First-principles data

## (110)-oriented SnSeS surface (space group Imma, #74), 10.6-Å-thick slab
PBEsol results
CBM depth below vacuum: 5.30 eV

## (0001)-oriented alpha-quartz SiO2 surface (space group P3_221, #154), 5.5-Å-thick slab
HSE06@PBE results
CBM depth below vacuum: 4.37 eV
experimental value: SiO2 (phase not stated): electron affinity = 0.9 eV

## AlCl3 (space group C2/m, #12), sheet, 2L
rSCAN results
CBM depth below vacuum: 2.21 eV

## BiSbSe3 (space group R3m, #160), sheet, 2L
PBE+D3 results
remark: doubtful
CBM depth below vacuum: 5.04 eV